When Ta_{Sc} in ScAl (Pm-3m) is calculated with RPBE on r2SCAN geometries (remark: not checked against measurements), the solution energy of Ta relative to bulk Ta and bulk Sc is 1.34 eV.
We ran r²SCAN on K_{Rh} in RhSi (Pnma) (remark: not checked against measurements) and found that its solution energy of K relative to bulk K and bulk Rh is 6.04 eV.
We ran r²SCAN on Ni_{Ti} in TiSi2 (Cmcm) (remark: not checked against measurements) and found that its solution energy of Ni relative to bulk Ni and bulk Ti is 2.59 eV.
When interstitial Sb in WN (Pm-3m) is calculated with optB86b-vdW on r2SCAN geometries (remark: not checked against measurements; it pushes an atom of W off its site), the E_sol(Sb) vs. bulk Sb is 5.35 eV.
We ran r2SCAN+rVV10 on rescaled r2SCAN geometries on N at a vacancy trap on the Ta sublattice of Ta2C (P-3m1) (N in a Ta vacancy surrounded by 5 Ta and 1 C, C host atoms displaced from ideal sites, vacancy creation included, N supplied from N2 gas, removed Ta to pure Ta) (remark: not checked against measurements) and found that its heat of solution without zero-point correction is 3.00 eV and its ZPE-corrected solution energy (ZPE from r2SCAN) is 3.02 eV.
When La_{Si} in Pd2Si (P-62m) (most favorable crystallographically distinct site) is calculated with optB86b-vdW on r2SCAN geometries (remark: not checked against measurements), the solution energy of La relative to bulk La and bulk Si is 0.78 eV.
When Mo_{Si} in NiSi2 (Fm-3m) is calculated with RPBE on r2SCAN geometries (remark: not checked against measurements), the solution energy of Mo relative to bulk Mo and bulk Si is 1.16 eV.
We ran r2SCAN+rVV10 on one Kr atom in Al3O3N in non-crystalline form (lowest-energy site in one cell, centered 2.48 Å from the nearest atom of the pristine glass, shortest contact Kr–O 2.75 Å) (remark: not checked against measurements; a learned potential made the glass) and found that its solution energy E_sol (gas-phase reference, negative = bound) is 1.59 eV and its zero-point energy (ZPE) contribution to the energy of solution is 0.03 eV.